tetragonal Ru2Al3 [I4/mmm, tetragonal], gold impurity atoms dissolved, chemical-potential range limited by precipitation of the pure elements or by vacancies forming spontaneously, without other compounds as competing phases
functional: optB86b-vdW on r²SCAN geometries
remark: the same calculation in r2SCAN missed its lab check; this route is in doubt
equilibrium activation energy of diffusion by Ru vacancies, from its most stable site (Ru-rich): 5.40 eV
equilibrium activation energy of diffusion by Al vacancies, from its most stable site (Ru-rich): 2.93 eV
equilibrium activation energy of diffusion by Ru vacancies, from its most stable site (Al-rich): 3.73 eV
equilibrium activation energy of diffusion by Al vacancies, from its most stable site (Al-rich): 6.83 eV

cubic ruthenium monosilicide [Pm-3m, cubic], platinum impurity atoms dissolved, chemical-potential range limited by precipitation of the pure elements or by vacancies forming spontaneously, without other compounds as competing phases
functional: r²SCAN
remark: this method missed its lab check; may not be converged with the cell's size; this route is in doubt
equilibrium activation energy of diffusion by Ru vacancies, from its most stable site (Ru-rich): 4.58 eV
equilibrium activation energy of diffusion by Ru vacancies, from its most stable site (Si-rich): 4.32 eV